First-principles data

Compound	System	Theory	qB(reacting Ru, TS) from Bader charge analysis [e]	qB(reacting O, TS) from Bader charge analysis [e]	qB(reacting Hf, TS) from Bader charge analysis [e]	qB(reacting Cl, TS) from Bader charge analysis [e]
Ru(0001), with a quarter layer of O in hcp hollows (2×2)	reaction HfCl4 → HfCl3* + Cl* at a full inhibitor layer of (dimethylamino)trimethylsilane (bound by SiMe3(NMe2) → SiC3H9* + C2H6N*; 1.1 per nm²), 1.76 nm² cell	r2SCAN+rVV10	0.24	-1.11	2.34	-0.56